## Sc2NiAg [P4/mmm]
r²SCAN results
shortest Sc–Ni bond length: 2.74 angstrom
shortest Sc–Ag bond length: 2.97 angstrom